Conduction-band electrons in silver hexacyanocobaltate [P-31m, No. 162] was studied in r2SCAN with spin–orbit coupling, where its Seebeck coefficient (1e+18 cm⁻³ doping, 300 K) equals -679 μV K⁻¹, its Seebeck coefficient (1e+19 cm⁻³ doping, 300 K) equals -481 μV K⁻¹, its Seebeck coefficient (1e+20 cm⁻³ doping, 300 K) equals -284 μV K⁻¹ and its Seebeck coefficient (1e+21 cm⁻³ doping, 300 K) equals -104 μV K⁻¹.

P-type carriers in hexagonal lithium cadmium borate was studied in r2SCAN with spin–orbit coupling, where its Seebeck coefficient (1e+18 cm⁻³ doping, 300 K) equals 588 μV K⁻¹, its Seebeck coefficient (1e+19 cm⁻³ doping, 300 K) equals 391 μV K⁻¹, its Seebeck coefficient (1e+20 cm⁻³ doping, 300 K) equals 202 μV K⁻¹ and its Seebeck coefficient (1e+21 cm⁻³ doping, 300 K) equals 58 μV K⁻¹.

Conduction-band electrons in AgMg2GaSe4 [I-42m, No. 121] was studied in r2SCAN with spin–orbit coupling, where its Seebeck coefficient (1e+18 cm⁻³ doping, 300 K) equals -274 μV K⁻¹, its Seebeck coefficient (1e+19 cm⁻³ doping, 300 K) equals -108 μV K⁻¹ and its Seebeck coefficient (1e+20 cm⁻³ doping, 300 K) equals -28 μV K⁻¹.

Conduction-band electrons in indium nitride was studied in HSE06 with spin–orbit coupling, where its Seebeck coefficient (1e+18 cm⁻³ doping, 300 K) equals -164 μV K⁻¹ and its Seebeck coefficient (1e+19 cm⁻³ doping, 300 K) equals -52 μV K⁻¹.